Simulation summary

(101) surface of α-cristobalite SiO2 with 4.9 Q³ silanols/nm², band of the umbrella of CH3 bonded to O (3 modes per cell) at the reacting site after the step Hf-O-H* + Ti(OMe)4 → Hf-O-Ti(OMe)3* + MeOH (earlier: HfCl4 binds at O-H and loses Cl as HCl, then H2O replaces the grafted group's Cl with OH, releasing HCl (three times)), 1.6 nm² supercell
functional: r2SCAN+rVV10
remark: such values missed their lab check in r2SCAN+rVV10; the product may have lower forms
harmonic wavenumber (intensity-weighted mean): 1464 cm-1
harmonic wavenumber with D in place of H: 1102 cm-1

anatase titanium(IV) oxide in I4_1/amd, missing Ti atom, total magnetic moment 1 μB for q = -1 and 0 μB for q = -2, metastable configuration at q = -1
functional: r2SCAN
remark: one charge is never the lowest (negative U); this method missed its lab check
transition level above valence band (-1/-2): 1.07 eV
transition level below conduction band (-1/-2): 1.45 eV

cobalt substituted on a Ti site at the CSL interface between C54-type TiSi2(001) and Si-terminated 3C-SiC(111), solute on the Ti sublattice 1.6 Å from the interface plane, one solute atom per 0.59 nm² of interface, 3:7 surface-cell coincidence, in-plane rotation of 10.7°, in-plane strains of 1.6% and 1% in SiC, a the shortest and c the longest lattice vector
functional: r2SCAN
remark: not checked against measurements; an idealized interface, with no sites tried inside the SiC
segregation energy from a substitutional site in bulk TiSi2 (negative if bound): -0.95 eV

HfO2 on Si(001), added Sb atom (bonded to 1 O at 2.02 Å and 2 Si at 2.61 to 2.62 Å; 0.1 Å into the Si from the interface) at a Si dangling bond (backed by two Si and one O) with Sb in place of the Si (charge 0; 0.1 Å into the Si from the interface) in a stack
functional: HSE06 ΔSCF
remark: atoms' shifts narrowly missed their lab check; one small model of the interface
difference of the Sb 3d binding energy from that of gaseous SbH3 (the solid's counted from the valence band maximum of Si, and the gas's from the vacuum level): -7.11 eV

a bilayer of HfSSe (Se-Hf-S from the bottom) on SnS2 in AbC BcA stacking, sites lettered from the bottom, anions in capitals, strained to a common lattice
functional: rev-vdW-DF2 with spin-orbit coupling
remark: not checked against measurements
valence band maximum relative to the vacuum above (at Γ): -5.760 eV
share of the valence band maximum on layer 1 from the bottom: 0.00 %
share of the valence band maximum on layer 2 from the bottom: 100 %
conduction band minimum relative to the vacuum above (at M): -5.398 eV
share of the conduction band minimum on layer 1 from the bottom: 78 %
share of the conduction band minimum on layer 2 from the bottom: 22 %

tetragonal hafnium(IV) silicate in I4_1/amd, Si antisite on the Hf site neighboring Y replacing Hf, charge 0, spin 1/2, about Cs symmetry, nucleus: O with 1 Si at 1.70 Å and 1 Y at 2.50 Å, with the most spin
functional: PBEsol on HSE06 geometries
remark: a lower, rearranged state exists
isotropic ¹⁷O hyperfine coupling a: -19.2 MHz
axial ¹⁷O hyperfine coupling b (A∥ = a + 2b): -84.3 MHz
quadrupole coupling eQVzz/h of ¹⁷O: -8.38 MHz
net spin on the atom (in its Voronoi cell): 0.580 electrons

1,5-cyclooctadiene adsorbed as an adlayer on Ir(100), 1.86 nm² cell, cod: 1,5-cyclooctadiene
functional: rev-vdW-DF2
work function (2.7 per nm²): 4.42 eV
mean Bader charge per adsorbate (2.7 per nm²): -0.16 e
work function (3.2 per nm²): 4.45 eV
mean Bader charge per adsorbate (3.2 per nm²): -0.15 e

the reaction Rh(CH2CHCH2)(CO)* → Rh(CH2CHCH2)* + CO* on Rh(100)
functional: rev-vdW-DF2
remark: this method puts whole depositions too far uphill
reaction energy (each species adsorbed separately): -0.01 eV

single Na atom adsorbed on Si(111) with a monolayer of H (one atop each top-layer Si atom)
functional: transition-state theory on HSE06//r2SCAN+rVV10 with r2SCAN+rVV10's prefactor
remark: the same calculation in r2SCAN+rVV10 missed its lab check on barriers; the program warned about an electronic state
rate per path of hopping in the easiest direction (25 °C): 3.8e+09 s⁻¹
rate per path of hopping in the easiest direction (100 °C): 1.4e+10 s⁻¹
rate per path of hopping in the easiest direction (250 °C): 6.5e+10 s⁻¹

interstitial Au in fluorinated silica glass (SiOF) containing 7% F, net charge +3, Fermi energy at midgap, cell average over ground-state sites
functional: DD-PBE0 on r2SCAN geometries
remark: not checked against measurements; the glass is a bond-switching model; charge or spin leaves the guest in some cells; an electronic state is unsure; this method may prefer other sites
solution energy (against a free Au atom): 8.90 eV

clean (0001) facet of hexagonal La2O3, band of the symmetric N-C stretch of CH3 bonded to N (one mode per cell) at the reacting site after the step SiMe3(NMe2) → SiMe3* + NMe2*, 1.2 nm² supercell
functional: PBEsol
remark: the product may have lower forms
mean length of the stretching bonds: 1.446 Å

(-111) face of β-ZrF4, reaction ZrH2* + 2 F* → Zr vacancy + ZrH2F2(g) at a top Zr atom (originally bonded to 6 F), surface unit cell of 1.80 nm²
functional: r2SCAN+rVV10
remark: not checked against measurements
desorption energy of the etch product: 2.87 eV

an O vacancy near the interface of nitrided SiO2 on 4H-SiC(11-20), 0.6 Å into the amorphous SiO2 from interface 1, at a site bonded to 2 Si
functional: HSE06
remark: one site in one model; a metastable level; this method missed its lab check
transition level above valence band of 4H-SiC (+2/+1): 0.33 eV
transition level below conduction band of 4H-SiC (+2/+1): 2.80 eV
transition level above valence band of amorphous SiO2 (+2/+1): 2.87 eV
transition level below conduction band of amorphous SiO2 (+2/+1): 4.60 eV
transition level above valence band of 4H-SiC (+1/0): 0.15 eV
transition level below conduction band of 4H-SiC (+1/0): 2.98 eV

amorphous In-Zn mixed oxide with a molar In-to-Zn ratio of 2:1, O atom (bonded to 3 In and 1 Zn; 2.68 Å from the defect) at an O vacancy (charge +2; the missing O was bonded to 4 In; nearest metals In at 2.4 Å, In at 2.5 Å, In at 2.5 Å, In at 2.7 Å and Zn at 3.5 Å)
functional: r2SCAN
remark: such values missed their lab check; a learned potential made the glass
quadrupole coupling C_Q of ¹⁷O: 3.43 MHz
field-gradient asymmetry η: 0.60

gas-phase dissociative ionization e⁻ + YEt2(OH) → YEt(OH)⁺ (rearranged) + C2H5 + 2 e⁻
functional: r2SCAN-D4//ωB97X-D3(BJ)
remark: not checked against measurements
thermochemical threshold energy at 0 K: 7.76 eV

m-hafnium(IV) oxide, Te replacing O, charge +1, spin 1/2, on the O site with 3 Hf at a mean 2.08 Å, about C1 symmetry, nucleus: O with 3 Hf at 2.09 to 2.34 Å, 2.43 Å from the atom with the most spin
functional: HSE06
remark: this charge is never the stable one
isotropic ¹⁷O hyperfine coupling a: -51.0 MHz
axial ¹⁷O hyperfine coupling b (A∥ = a + 2b): -22.6 MHz
quadrupole coupling eQVzz/h of ¹⁷O: 1.70 MHz
field-gradient asymmetry η: 0.13
net spin on the atom (in its Voronoi cell): 0.138 electrons
net s spin on the atom (in its PAW sphere): 0.007 electrons

gaseous HfCl4(OH2), name: aquatetrachlorohafnium
functional: CCSD(T)//ωB97X-D3(BJ)
remark: not checked against measurements
vertical ionization energy: 11.35 eV
adiabatic ionization energy: 10.29 eV
vertical electron affinity: 0.26 eV
adiabatic electron affinity: 0.91 eV
anion vertical detachment energy: 1.92 eV

bond-breaking step MoF5* → MoF4* + fluorine adatom on molybdenum (110) with a preadsorbed NH density of 10.7 nm⁻², 1.12 nm² surface supercell
functional: optB88-vdW//rev-vdW-DF2
remark: the same calculation in rev-vdW-DF2 missed its lab check on clean surfaces' barriers; the layer rearranges into a higher form than its reference, and a lower one may exist; an adsorbed state may be short-lived; it may split as it lands; the barrier may be too high, as the path starts above the reactants' lowest state; the saddle has no imaginary mode on a rigid slab
activation barrier from the adsorbed reactant: 0.58 eV

β-trisilicon tetranitride in P6_3/m, Ge replacing Si neighboring P replacing Si, total magnetic moment 0 μB for q = -1 and 1 μB for q = -2, metastable configuration at q = -2
functional: HSE06
remark: it has rearranged away from the named sites; one charge is never the lowest (negative U); from an extrapolated curve; such barriers missed their lab check, and real ones can be far lower
Marcus capture barrier (electron capture at charge -1): 0.19 eV

orthorhombic Hf0.5Zr0.5O2 between TiN(111) electrodes with 5.6 more O per nm², N atom (bonded to 6 Ti at 2.13 to 2.14 Å; 3.0 Å from the defect's centre; 3.5 Å into the electrode from the electrode's outer plane that the polarization points away from) at an N vacancy (1.1 Å into the electrode from the electrode's outer plane that the polarization points towards) in a stack
functional: PBEsol ΔSCF on r2SCAN geometries
remark: atoms' shifts narrowly missed their lab check; one small model of the interface; the oxide has a head-to-head domain wall
core-level N 1s binding energy (from the Fermi level, calibrated to one measured line): 397.34 eV
core-level N 1s binding-energy shift (relative to the mean line inside the electrode without the defect): 0.10 eV
initial-state part of the N 1s shift (relative to the mean line inside the electrode without the defect): 0.09 eV
final-state (screening) part of the N 1s shift (relative to the mean line inside the electrode without the defect): 0.01 eV

Hf(NMe2)4 adsorbed on bare InAs(110), coverage 0.64 per nm², intact
functional: r2SCAN+rVV10
remark: this method missed its lab check
adsorption energy (negative if bound): -1.93 eV

atomic P on the Co/Si-terminated CoSi2(110) surface, 1.2 P atoms/nm², most stable site
functional: r2SCAN+rVV10 on rescaled rev-vdW-DF2 geometries
remark: the same calculation in rev-vdW-DF2 missed its lab check on pure metals
adsorption energy (P taken from gaseous PH3 minus 3/2 H2, negative if exothermic): -1.07 eV

BaZrO3 (perovskite, 8 f.u.) with 1 La-for-Ba and 1 Na-for-Ba substitutions, stress-free P-4m2 cell, most stable atomic arrangement found
functional: r2SCAN+rVV10
remark: not checked against measurements
share of O in the valence band edge: 0.97
share of Zr in the conduction band edge: 0.85
share of O in the conduction band edge: 0.07
share of Ba in the conduction band edge: 0.05

threefold-coordinated Ga with a dangling bond, bonded to two As and one O, near the interface of Al2O3 on the Ga-terminated GaAs(001) surface, 0.8 Å into the GaAs from interface 1, the upper cation-terminated (001) face of GaAs against Al2O3, total charge 0, reaction: among the atoms of Ga-H + H′2, a step that breaks Al-H and H-H and forms Ga-H and H-H
functional: r2SCAN
remark: one path at one site in one model; a more direct path may be much lower; the start was held apart, and is no minimum; a doubtful saddle; no saddle lies above both ends; only H's modes are counted; not checked against measurements
zero-point correction to the forward barrier (with hydrogen): 0.000 eV
zero-point correction to the forward barrier (with deuterium): 0.000 eV
zero-point correction to the reverse barrier (with hydrogen): -0.014 eV
zero-point correction to the reverse barrier (with deuterium): -0.010 eV
zero-point correction to the reaction energy (with hydrogen): 0.014 eV
zero-point correction to the reaction energy (with deuterium): 0.010 eV